First-principles data

When the (11-20) surface of BaPdGe2 [R-3m] (12.8 Å film) is calculated with DFT-PBEsol, the DOS within ~0.2 eV of E_F is 0.460 states/eV per atom.
When the (100) surface of CaRhPtGa2 [P4/nmm] (8.5 Å film) is calculated with r²SCAN+rVV10, the electron work function is 4.15 eV.
We ran PET-MAD-S 1.6+D3(BJ) (machine-learned potential) on InSiS3 [P-31m] (remark: without LO-TO splitting) and found that its highest optical phonon frequency at Γ is 611 cm-1.
We ran HSEsol on Ba2CaMgCd2P2As2 [Cm, monoclinic] (remark: doubtful: it includes the strain energy of another functional's geometry) and found that its mixing enthalpy with respect to Cmc21 BaCaCdPAs and Cmc21 BaMgCdPAs is -2.404 meV atom⁻¹.
We ran DFT-r2SCAN on Sr substituting for K in KTe3O6F [R-3, rhombohedral] (sublattice concentration 1/4) and found that its substitution energy is -0.54 eV.
We ran PET-OMat-S (machine-learned potential) on intermetallic FePt2Au [P4/mmm, tetragonal] and found that its shear modulus (VRH average) is 52.00 GPa, its isotropic Young's modulus in the Voigt–Reuss–Hill (VRH) scheme is 141.3 GPa, its elastic modulus C11 is 259.9 GPa, its elastic modulus C12 is 93.45 GPa, its elastic modulus C13 is 141.5 GPa and its elastic modulus C33 is 226.6 GPa.
We ran SevenNet-l3i5 (machine-learned potential) on a neutral vacant H site (site 1 of 2) in H3CuZnO3Cl [P21/m, monoclinic] (relative to the pure elements, supercell of 36 atoms) and found that its energy of formation is 1.58 eV.
We ran HISS on the HNiOCl(010) surface [R3m, rhombohedral] (slab thickness = 9.7 Å) and found that its net magnetization is 0.50 μB/atom.
We ran vdW-DF3-opt2 on the (100) surface of AgCuIn2S4 [I-42m] (11.3 Å film) (remark: doubtful: it includes the strain energy of another functional's geometry) and found that its E_surf is 1.01 J/m².
When S substituting for P in Cd2GeSiP4 [I-4, tetragonal] (sublattice concentration 1/20) is calculated with SOGGA (remark: doubtful: it includes the strain energy of another functional's geometry), the substitution energy is 0.21 eV.
When VNi3 [P63/mmc] is calculated with MACE-MPA-0 (machine-learned potential), the lowest zone-center optical phonon frequency (negative if imaginary) is 134.1 cm-1.
When intermetallic SrCa3Ag8Al8 [I4mm, tetragonal] is calculated with DFT-HSE06, the average volume per atom is 21.3 Å³/atom.